crystal & case & theory & remark & result \\
\hline
O-Ru(PhEt)(Et-chd·H)* on a-HfO$_2$ (6.7 OH per nm²), formed by reaction of Ru(PhEt)(Et-chd) with O-H* & H2 adsorbed, 1.19 nm² periodic slab model & r2SCAN+rVV10 & not checked against measurements; one patch of a glass that a learned potential made; the precursor's own reaction is doubtful & adsorption energy of the intact molecule, negative when bound -0.14 eV \\
bare Ru(0001) slab & reaction Ir(acac)3 → Ir(acac)2* + acac* (Ir(acac)3 = tris(acetylacetonato)iridium), supercell area 1.57 nm², p$_{gas}$ = 10 Pa & transition-state theory on r2SCAN+rVV10 & this method missed its lab check on sticking probabilities; crowded by its periodic images; the adsorbed molecule has a nearly broken bond; the product can fall back, so it assumes a further step that takes 1 s; with estimated vibrations & log10 of the net turnover frequency in s⁻¹ at 150 °C, neglecting competing reactions -3.9; log10 of the net turnover frequency in s⁻¹ at 250 °C, neglecting competing reactions -2.1; log10 of the net turnover frequency in s⁻¹ at 350 °C, neglecting competing reactions -1.8; log10 of the net turnover frequency in s⁻¹ at 450 °C, neglecting competing reactions -1.5 \\
bare W(110) slab & HfCl4 adsorbed on a full inhibitor layer of (tert-butyl)(dimethylamino)dimethylsilane (bound by SiMe2(tBu)(NMe2) → SiC8H20N* + ½ H2; 2.0 per nm²), less one molecule per cell,, 1.48 nm² periodic slab model & r2SCAN+rVV10 & - & shortest adsorbate–surface Cl–W distance (Cl of the adsorbate, W of the surface) 2.65 Å; shortest adsorbate–surface Hf–W distance (Hf of the adsorbate, W of the surface) 2.54 Å; elevation of the precursor's Hf above the highest non-hydrogen atom of the undisturbed layer -3.6 Å; sum of the Bader net atomic charges over the adsorbed molecule -0.98 e \\
TiN(111), with a full layer of O in the places of the next N, and H on one O in three, carrying the product of O-H* + Ru(dmbd)(CO)3 → O-Ru(CO)3(dmbd·H)* & reaction Ru(CO)3(dmbd·H)* + H2 → Ru(CO)2(dmbd·H)(H2)* + CO, supercell area 0.93 nm², p$_{gas}$ = 10 Pa & transition-state theory on optB88-vdW//r2SCAN+rVV10 & not checked against measurements; a structure isn't fully relaxed; includes a rearrangement of the surface & log10 of the net turnover frequency in s⁻¹ at 150 °C, neglecting competing reactions -3.4; log10 of the net turnover frequency in s⁻¹ at 250 °C, neglecting competing reactions -1.9; log10 of the net turnover frequency in s⁻¹ at 350 °C, neglecting competing reactions -0.9; log10 of the net turnover frequency in s⁻¹ at 450 °C, neglecting competing reactions -0.3 \\
a-SiO$_2$ (4.1 OH/nm²) & reaction O-H* + Y(MeCp)3 → O-Y(MeCp)2* + MeCpH (Y(MeCp)3 = tris(methylcyclopentadienyl)yttrium) at a full inhibitor layer of (dimethylamino)trimethylsilane (bound by SiMe3(NMe2) + H* → SiC3H9* + C2H7N; 2.8 per nm²), less one molecule per cell,, supercell area 1.45 nm², p$_{gas}$ = 10 Pa & transition-state theory on rev-vdW-DF2//r2SCAN+rVV10 & not checked against measurements; one patch of a glass that a learned potential made; the slab has a lower form; with estimated vibrations & log10 of the net turnover frequency in s⁻¹ at 150 °C, neglecting competing reactions -4.3; log10 of the net turnover frequency in s⁻¹ at 250 °C, neglecting competing reactions -4.1; log10 of the net turnover frequency in s⁻¹ at 350 °C, neglecting competing reactions -3.9 \\
bare Cu(111) slab & reaction HfCp(OMe)3 → Hf(C5H5)(OMe)2* + OMe* (HfCp(OMe)3 = (cyclopentadienyl)trimethoxohafnium) at a full inhibitor layer of aniline (bound by aniline → C6H6N* + ½ H2; 5.4 per nm²), less one molecule per cell,, 1.48 nm² periodic slab model & r2SCAN+rVV10 & not checked against measurements; a structure isn't fully relaxed; from a constrained structure, not a true saddle & transition-state energy relative to the separated reactants 2.20 eV; activation energy E$_a$ referenced to the adsorbed state 2.83 eV; transition-state energy difference between the inhibited and uninhibited surfaces (inhibited − uninhibited, each at its best site) 2.95 eV \\
Si(100)-(2×1), with one NH2 and one H on each dimer, and every NH2 on the same side of the row & reaction Si-H* + Ru(EtCp)2 → Si-Ru(EtCp)* + EtCpH (Ru(EtCp)2 = bis(ethylcyclopentadienyl)ruthenium) at a full inhibitor layer of butanethiol (bound by BuSH + NH2* → C4H9S* + NH3; 3.4 per nm²), less one molecule per cell,, 1.18 nm² cell & rev-vdW-DF2//r2SCAN+rVV10 & not checked against measurements; a spectator ligand has slipped on or left its metal; an unconfirmed saddle & transition-state energy relative to the separated reactants 1.26 eV \\
amorphous MoO3 with 4.1 OH per nm² (a model of molybdenum's native oxide) & reaction Ru(EtCp)2 → C14H17Ru* + H* (by C-H scission; Ru(EtCp)2 = bis(ethylcyclopentadienyl)ruthenium) at a full inhibitor layer of acetic acid (bound by AcOH + OH* → C2H3O2* + H2O; 4.1 per nm²), 1.46 nm² cell, gas at 10 Pa & transition-state theory on HSE06-D3(BJ)//r2SCAN+rVV10 & not checked against measurements; a structure isn't fully relaxed; its electronic state is in doubt; one patch of a glass that a learned potential made; other bonds change too; the product can fall back, so it assumes a further step that takes 1 s; the reference layer relaxed to a lower form; with estimated vibrations & log10 of the net turnover frequency in s⁻¹ at 150 °C, neglecting competing reactions -4.8; log10 of the net turnover frequency in s⁻¹ at 250 °C, neglecting competing reactions -6.5; log10 of the net turnover frequency in s⁻¹ at 350 °C, neglecting competing reactions -7.7 \\